Computed values

We ran transition-state theory on optB88-vdW//r²SCAN+rVV10 (no better than guessing on published processes) on the initial uptake of B2H6 with no inhibitor on Si(110), with one H on each top Si atom versus amorphous SiO2 with 4.1 OH per nm² (at 10 Pa precursor) (remark: r2SCAN+rVV10 missed its lab check on sticking probabilities; first steps on ideal surfaces, not a film's selectivity; one patch of a glass that a learned potential made; the slab has a lower form; this approach missed its lab check on selectivity; uptake on H-terminated Si(110) may be too low) and found that its log10 of the uptake rate on H-terminated Si(110) over that on SiO2 (400 °C) is -6.8, its log10 of the uptake rate on H-terminated Si(110) over that on SiO2 (500 °C) is -5.8 and its log10 of the uptake rate on H-terminated Si(110) over that on SiO2 (600 °C) is -5.1.